Simulation summary

compound	space group	method	cross-section at the first peak of the Li K edge by the Bethe-Salpeter equation [Mb]
elpasolite AlH6K2Li	-	the Bethe-Salpeter equation for an X-ray absorption spectrum (on r²SCAN's bands)	12.77
Cs2LiYH6	Fm-3m	the Bethe-Salpeter equation for an X-ray absorption spectrum (on r²SCAN's bands)	16.83
Li2(OH)Cl	P4mm	the Bethe-Salpeter equation for an X-ray absorption spectrum (on r²SCAN's bands)	15.55
Rb2LiAlH6 (rubidium lithium aluminum hydride)	#225	the Bethe-Salpeter equation for an X-ray absorption spectrum (on r²SCAN's bands)	16.23
Li(NH3)Cl	Cmc21	the Bethe-Salpeter equation for an X-ray absorption spectrum (on r²SCAN's bands)	12.76
Cl3HLi2	#166	the Bethe-Salpeter equation for an X-ray absorption spectrum (on r²SCAN's bands)	14.76
F2HLi	#166	the Bethe-Salpeter equation for an X-ray absorption spectrum (on r²SCAN's bands)	8.550